Simulation summary

Calculations on CsUO$_{3}$Br (P2$_{1}$/m, no. 11) (uniaxial strain ε = +3% along [010]) with r²SCAN yield a static dielectric constant of 10.3.

Calculations on GaAl$_{2}$N$_{3}$ (P3m1, no. 156) with GGA-PBEsol yield a static dielectric constant of 9.0.

Calculations on Al2 In1 O6 Sc1 (No. 8) (in the InGaAl2O6 lattice) with GGA-PBEsol yield a static dielectric constant of 15.0.

Calculations on C$_{4}$H$_{4}$I$_{2}$CdN$_{2}$ (C2/c, no. 15) with r2SCAN+D3(BJ) yield a static dielectric constant of 5.7.

With GGA-PBEsol, we obtain for LiF$_{2}$H (R$\bar{3}$m, no. 166) a static dielectric constant of 7.3.

With GGA-PBEsol, we obtain for YScCu$_{2}$O$_{4}$ (P$\bar{3}$m1, no. 164) a static dielectric constant of 13.6.

With GGA-PBEsol, we obtain for SbGaCl$_{6}$ (R$\bar{3}$, no. 148) a static dielectric constant of 45.7.

With GGA-PBEsol, we obtain for Hg$_{2}$SiTe$_{4}$ (I$\bar{4}$2m, no. 121) (remark: doubtful) a static dielectric constant of 17.7.

With r2SCAN+D4, we obtain for UBi2O6 (P-3m1) (+3% biaxial strain in the (0001) plane) a static dielectric constant of 48.6.

With GGA-PBEsol, we obtain for CsNa$_{2}$AsO$_{4}$ (I$\bar{4}$2m, no. 121) a static dielectric constant of 6.8.

With GGA-PBEsol, we obtain for K$_{2}$PtF$_{6}$ (P$\bar{3}$m1, no. 164) a static dielectric constant of 7.0.

Calculations on BAl$_{3}$P$_{2}$As$_{2}$ (Cmm2, no. 35) with GGA-PBEsol (remark: doubtful) yield a static dielectric constant of 12.1.